Simulation summary

Within HSE06 hybrid DFT, Zn2TiON2 [Cmc21, no. 36] (temperature: 300) is found to have a lattice thermal conductivity along the most conductive direction at 300 K from the Boltzmann transport equation with HSE06 of 34.06 W/mK, a direction-averaged LTC in the isotopically pure limit at 300 K (phonon BTE at the HSE06 level) of 29.98 W/mK, a 4ph share of the total scattering rate of heat-carrying phonons at 300 K (HSE06 phonon BTE) of 5.5 %, a phonon mean free path at which the normalized cumulative κL reaches 0.5 (BTE with HSE06, T = 300 K) of 206.0 nm, an aa component of the lattice thermal conductivity tensor at 300 K (phonon Boltzmann equation, DFT-HSE06) of 34.06 W/mK and a bb component of the lattice thermal conductivity tensor at 300 K (BTE with HSE06 force constants) of 21.64 W/mK.
Mg2Pb2AsP3 [C2, no. 5] was studied in HSE06 hybrid DFT, where its calculated electronic band gap equals 0.93 eV.
Within DFT (PBEsol), the Ta-Ir compound TaIr8 [I4/mmm, no. 139] is found to have a phonon-limited resistivity along the most conductive direction at 300 K, including spin-orbit coupling of 17.12 uOhm cm, a resistivity anisotropy ρ_max/ρ_min with SOC of 1.51, a Ziman electron-phonon resistivity at 77 K with SOC of 3.42 uOhm cm, a temperature coefficient of the phonon-limited resistivity at 300 K with spin-orbit coupling of 0.359 % per K, a Drude momentum relaxation time at T = 300 K including spin–orbit interaction of 9.1 fs and a ħω_p (PBEsol+SOC) of 4.94 eV.
Cu2Ga2TeSe3 [C2] was studied in r2SCAN meta-GGA, where its mass density equals 5.66 g/cm³, its decomposition energy (negative if stable) equals 14 meV per atom and its atomisation energy per atom equals 3.42 eV atom⁻¹.
Within r2SCAN meta-GGA, a (321) slab of Sm-Au-Bi compound Sm3Au3Bi4 [I-43d, no. 220] (remark: may be polar) is found to have a surface energy per unit area of 0.87 J m⁻².
MnTi2S6 [C2/m] was studied in r2SCAN meta-GGA, where its B0 equals 27 GPa.
MgCdGe2P4 [I-4, no. 82] was studied in r2SCAN meta-GGA, where its rigidity modulus equals 37 GPa and its Young's modulus of elasticity equals 95 GPa.
Within r2SCAN+rVV10, cesium samarium manganese selenide (CsSmMnSe3) [Cmcm, no. 63] is found to have a phonon mean free path at 50% cumulative lattice thermal conductivity at 300 K (BTE, r2SCAN) of 12.5 nm and a four-phonon contribution to the total scattering rate of heat-carrying phonons at 300 K (BTE, r2SCAN) of 13.6 %.
NaO3 [Imm2] was studied in r2SCAN meta-GGA, where its net spin moment equals 0.00 μB per atom.
Within r2SCAN+rVV10, Ag2MgSiS4 [I-42m] is found to have a B0 of 67 GPa.
Within r2SCAN+rVV10, thallium indium selenide (Tl3In5Se8) [P422, no. 89] is found to have a mass density of 6.81 g/cm³, a decomposition energy (negative if stable) of 25 meV per atom and an atomisation energy per atom of 3.26 eV atom⁻¹.
the Mn-Ir compound Mn3Ir [P63/mmc, no. 194] was studied in r2SCAN meta-GGA, where its average volume per atom equals 14.1 Å3/atom.
A (102) slab of silver zinc indium telluride (AgZn2InTe4) [I-4, no. 82] was studied in r2SCAN meta-GGA (remark: may be polar), where its surface energy per unit area equals 0.39 J m⁻².
Ca8Fe3N8 [C2/m] was studied in r2SCAN meta-GGA, where its net spin moment equals 0.11 μB per atom.
Within r2SCAN+U, magnesium chromium fluoride (MgCrF6) [R-3, no. 148] is found to have a largest atom-resolved magnetic moment of 1.64 Bohr magnetons, a magnetisation μ0M of 0.24 T and an energy by which FM order is favored over the best competing order of 1 meV per magnetic atom.
the Sr-Au-Sn compound Sr2Au2Sn [P4/mbm, no. 127] was studied in r2SCAN+rVV10, where its net spin moment equals 0.00 μB per atom.
bismuth orthoborate [P21/c, no. 14] was studied in HSE06 hybrid DFT, where its calculated electronic band gap equals 4.37 eV.
Within r2SCAN meta-GGA, vanadium tungsten manganese boride (VW2MnB4) [Imm2, no. 44] is found to have a width of the photon-energy interval showing hyperbolic behaviour of 0.00 eV, a chroma of 3, a color coordinate L* of 78.7, a colour coordinate a* of 0.00, a CIE b* of 3 and a lowest plasma energy Ep over electric-field directions of 2.03 eV.
Within r2SCAN meta-GGA, a (001) slab of Mg-Hf-Zr compound Mg2HfZr2 [I4/mmm, no. 139] is found to have a surface energy per unit area of 0.84 J m⁻².
Within r2SCAN meta-GGA, CuCdAuSiSe4 (103) [I-4, no. 82] is found to have a surface energy per unit area of 0.22 J m⁻².
titanium chromium boride (TiCrB4) [P6/mmm, no. 191] was studied in r2SCAN meta-GGA, where its rigidity modulus equals 222 GPa and its Young's modulus of elasticity equals 512 GPa.
Experiment gives GeS (Pnma) a band gap of 1.6 eV. alpha-germanium monosulfide was studied in HSE06 hybrid DFT, where its calculated electronic band gap equals 1.61 eV.
Within r2SCAN+U, Zn2CoTeO6 [C2/c, no. 15] is found to have a rigidity modulus of 57 GPa and a Young's modulus of elasticity of 149 GPa.
TiZn2Al [P4/mmm] was studied in r2SCAN meta-GGA, where its net spin moment equals 0.00 μB per atom.